formula; functional; result
NV⁻ centre with side-site C in (+1.2, +2, −2)%-strained 3C-SiC; our DFT code (PBE, 216 sites); "longitudinal zero-field splitting 740.9 MHz; transverse zero-field splitting E 230 MHz; isotropic ¹³C hyperfine coupling constant A_iso at C1 48.9 MHz"
NV⁻ in diamond with cap Si+Si and back Ge at (−0.8, −0.8, 0)% strain; our DFT code (PBE, 216 sites); longitudinal zero-field splitting 1722 MHz
VV⁰ in 3C-SiC with back Sn at (+2, −2, +1.3)% strain; VASP (PBE); "longitudinal zero-field splitting 1602 MHz; transverse zero-field splitting E 112 MHz"